r2SCAN+rVV10 predicts that ZnTlRb2Cl5 [I4/mcm, no. 140] has an effective mass of electrons of 0.53 mₑ.
r2SCAN gives PtNi5 [P4/mmm, no. 123] a relative change in magnetic moment per unit volumetric strain, (dM/M)/(dV/V) of 0.84 and a modulus of hydrostatic compression of 221 GPa.
r2SCAN+U gives PuNiLa2O8 [P-1, no. 2] a magnetization M of 0.17 μB per atom.
r2SCAN+rVV10 gives Ba2CdBr6 [P21/c] a conduction-band density-of-states effective mass of 0.54 mₑ, a conduction-band effective DOS at 300 K of 9.9e+18 per cm³, an energy difference between the first and second conduction bands of 0.57 eV, a hole effective mass of 5.1 mₑ, a DOS effective mass m*_DOS (holes) of 7.1 mₑ and a valence band effective density of states Nv at 300 K of 4.7e+20 per cm³.
r2SCAN predicts that Cu2YO4 [C2/c, no. 15] has a number of 4d electrons per yttrium atom in filled states of 1.1, a centroid of the occupied Y 4d PDOS (E_VBM = 0) of -3.86 eV, a number of 3d electrons per copper atom in filled states of 9.1, a centroid of the occupied Cu 3d PDOS (E_VBM = 0) of -3.18 eV, a number of 2p electrons per oxygen atom in filled states of 5.0 and a centroid of the occupied O 2p PDOS (E_VBM = 0) of -3.53 eV.
r2SCAN shifted to the HSE06 gap gives Na2ErYS4 [P2/m] a n(589 nm, E ⊥ ab) of 2.22, a refractive index for 589 nm light polarised parallel to the b-axis of 2.35 and a refractive index na at 589 nm of 2.35.
r2SCAN predicts that CuK2CsF6 [P2_1/c, no. 14] has a number of 5p electrons per cesium atom in filled states of 5.9, a centroid of the occupied Cs 5p PDOS (E_VBM = 0) of -5.47 eV, a number of 3p electrons per potassium atom in filled states of 6.0, a centroid of the occupied K 3p PDOS (E_VBM = 0) of -10.22 eV, a number of 3d electrons per copper atom in filled states of 8.7 and a centroid of the occupied Cu 3d PDOS (E_VBM = 0) of -2.96 eV.
r2SCAN predicts that Ga16Pt3La4 [P4/mmm, no. 123] has a spectral width of the indefinite-permittivity range of 0.00 eV and a ⟨ε2^inter⟩ (800–2500 nm) of 38.
HSE06 gives TaRb2I2Br4 [Fmmm, no. 69] a largest sphere-integrated Ta moment magnitude of 0.60 μB.
r2SCAN predicts that PtInSn [F-43m] has an elastic constant C11 of 154 GPa, an elastic constant C12 of 85.8 GPa and an elastic constant C44 of 33.6 GPa.
r2SCAN+rVV10 predicts that K2Se2S [Cmc21] has a mean Bader charge on potassium atoms of 0.80 e, a mean Bader charge on selenium atoms of -0.60 e and a mean Bader charge on sulfur atoms of -0.41 e.
r2SCAN gives Cu6MnCm4S10 [P-1, no. 2] a ΔHf of -1.30 eV atom⁻¹.
r2SCAN gives PtFe2 [Immm, no. 71] a local magnetic moment on Fe of 3.13 μB and a local magnetic moment on Pt of 0.44 μB.
r2SCAN predicts that Al7Y6 [R-3m, no. 166] has an atomic volume of 22.5 Å³/atom.
r2SCAN gives BaRh [Cmcm] a first-neighbor distance r(Rh–Rh) of 2.44 Å and a minimum Ba–Rh interatomic distance of 3.11 Å.
r2SCAN+U gives Fe3CrSb2P6O24 [R3, no. 146] a number of 3d electrons per iron atom in filled states of 5.6, a centroid of the occupied Fe 3d PDOS (E_VBM = 0) of -6.20 eV, a number of 3d electrons per chromium atom in filled states of 4.0, a centroid of the occupied Cr 3d PDOS (E_VBM = 0) of -2.07 eV, a number of 5s electrons per antimony atom in filled states of 1.8 and a centroid of the occupied Sb 5s PDOS (E_VBM = 0) of -6.46 eV.
r2SCAN predicts that AgPt2Sr5 [I4/mcm, no. 140] has a Fermi-level density of states of 0.62 per eV per atom.
r2SCAN predicts that AlBaF6 [R-3m, no. 166] has a ΔHf of -3.48 eV atom⁻¹.
r2SCAN predicts that AgAu2Sn2 [Immm] has a plasma energy of 7.49 eV, a √⟨v_F²⟩ of 11.2 ×10⁵ m/s, a bulk resistivity × electron mean free path of 10.3 ×10⁻¹⁶ Ω m², a plasma frequency along the direction where it is lowest of 5.89 eV, a ħω_p (max) of 8.29 eV and a ρλ along the most favorable axis of 8.75 ×10⁻¹⁶ Ω m².
r2SCAN gives BePbGeO4 [Cm, no. 8] an atomic volume of 13.5 Å³/atom.
r2SCAN shifted to the HSE06 gap + spin-orbit coupling predicts that InBiCl4 [C2/c, no. 15] has a n(589 nm, E ⊥ ab) of 2.16, a refractive index for 589 nm light polarised parallel to the b-axis of 2.22 and a refractive index na at 589 nm of 2.35.
HSE06 gives Pb2CrUO6 [C2/m] a largest sphere-integrated Cr moment magnitude of 2.47 μB and a largest sphere-integrated U moment magnitude of 0.84 μB.
r2SCAN+U predicts that MnP4O12 [P2_1, no. 4] has an atomic volume of 13.9 Å³/atom.
r2SCAN gives Sr2CuAu2 [Immm] a spectral width of the indefinite-permittivity range of 0.00 eV and a ⟨ε2^inter⟩ (800–2500 nm) of 27.